Calculated properties

PBEsol run on LiMgAuSe2 (space group Pccm) finished: mean electron effective mass = 0.68 m_e
r²SCAN run on MgCdZn2O4 (space group I-42m) finished: mean electron effective mass = 0.22 m_e
HLE17 run on Zn5S2SeTe2 (space group I-4m2) finished: mean electron effective mass = 0.18 m_e
TASK run on Al3As2P (space group P3m1) finished: mean electron effective mass = 0.31 m_e
HSE06 run on Mg4Hg2Se4TeS (space group Cm) finished: mean electron effective mass = 0.15 m_e
LDA run on Mg4HgO5 (space group I4/m) finished: mean electron effective mass = 0.29 m_e
r²SCAN run on InB4PAs4 (space group I-4) finished: mean electron effective mass = 0.34 m_e
PBEsol run on BaCuBiTe3 (space group P2_1/m) finished: mean electron effective mass = 0.21 m_e
r2SCAN+D3(BJ) run on BiSbTe2Cl2 (space group Pm) finished: mean electron effective mass = 0.20 m_e
AK13 run on Ba2MgAs2 (space group Cmc2_1) finished: mean electron effective mass = 0.54 m_e
r²SCAN run on AuGaSe2 (space group P4_2/m) finished: mean electron effective mass = 0.76 m_e
optB88-vdW run on CsScSe2 (space group C2/c) finished: mean electron effective mass = 1.57 m_e
PBEsol run on Na2CdThTe4 (space group P2/m) (remark: doubtful: two programs disagree under PBEsol) finished: mean electron effective mass = 0.68 m_e
r²SCAN run on TiAuAl (space group F-43m) finished: mean electron effective mass = 0.73 m_e
mBJ run on SrGeF (space group R-3m) finished: mean electron effective mass = 0.13 m_e
PBEsol run on aluminium niobate (AlNbO4) (space group C2/c) (remark: doubtful) finished: mean electron effective mass = 1.73 m_e
TM run on ZnCd3Te4 (space group P3m1) finished: mean electron effective mass = 0.10 m_e
rev-vdW-DF2 run on KInSe2 (space group P-3m1) finished: mean electron effective mass = 0.13 m_e
PBEsol run on MgZn4S4Se (space group R3m) finished: mean electron effective mass = 0.17 m_e
r2SCAN+D3(BJ) run on P2Se (space group P21/m) finished: mean electron effective mass = 0.22 m_e
r2SCAN+SOC run on HgTlInSnI4 (space group Cm) finished: mean electron effective mass = 0.32 m_e
PBEsol run on AgTaCl6 (space group R-3) finished: mean electron effective mass = 1.28 m_e
r2SCAN+D3(BJ)-ATM run on RbCa2TaO5 (space group Immm) finished: mean electron effective mass = 1.06 m_e
r²SCAN run on Mg5Hg2S6Se (space group Imm2) finished: mean electron effective mass = 0.29 m_e
TASK run on Al2SiTe (space group I-42d) (remark: doubtful) finished: mean electron effective mass = 0.33 m_e
AM05 run on BaCaPBr (space group R3m) finished: mean electron effective mass = 0.52 m_e
LDA run on ZnAlBiTe (space group R3m) (remark: doubtful: the gap is so narrow that the bands may be inverted) finished: mean electron effective mass = 0.02 m_e
HISS run on Cu4Zn2SiGeS8 (space group Pm) finished: mean electron effective mass = 0.29 m_e
r2SCAN+rVV10 run on CaTi2O5 (space group C2) finished: mean electron effective mass = 1.12 m_e
r2SCAN+D3(BJ)-ATM run on In5P2As2Sb (space group Cm) (remark: doubtful: the gap is so narrow that the bands may be inverted) finished: mean electron effective mass = 0.03 m_e
r²SCAN run on SrN3F (space group P2_1/m) finished: mean electron effective mass = 1.33 m_e
LDA run on Rb2AgInBr4 (space group P2/m) finished: mean electron effective mass = 0.68 m_e